Computed values

According to r²SCAN, Y2Ni3IrSi4 in P-4m2 has a density of states at the Fermi level with spin-orbit coupling of 0.43 per eV per atom and a cohesive energy E_c including the spin-orbit interaction of 5.63 eV/atom. At the r²SCAN level, intermetallic Ca2Au4In3 in No. 64 shows a density of states at the Fermi level with spin-orbit coupling of 0.39 per eV per atom. According to r²SCAN, intermetallic W5RhIr4 in No. 123 has a density of states at the Fermi level with spin-orbit coupling of 0.42 per eV per atom and a cohesive energy E_c including the spin-orbit interaction of 7.14 eV/atom. According to r²SCAN, intermetallic ZrFePt2 in No. 123 has a density of states at the Fermi level with spin-orbit coupling of 0.38 per eV per atom and a cohesive energy E_c including the spin-orbit interaction of 5.88 eV/atom. According to r²SCAN, Ni3Sb (nickel antimonide) in No. 59 has a density of states at the Fermi level with spin-orbit coupling of 0.70 per eV per atom. At the r²SCAN level, Sc3HfZr2N6 (scandium hafnium zirconium nitride) in No. 12 shows a density of states at the Fermi level with spin-orbit coupling of 0.24 per eV per atom and a cohesive energy E_c including the spin-orbit interaction of 6.93 eV/atom. According to r²SCAN, HfZr2Pt in P4/mmm has a density of states at the Fermi level with spin-orbit coupling of 0.89 per eV per atom and a cohesive energy E_c including the spin-orbit interaction of 6.13 eV/atom. At the r²SCAN level, intermetallic Mg4Pt2AgAu in No. 166 shows a density of states at the Fermi level with spin-orbit coupling of 0.32 per eV per atom.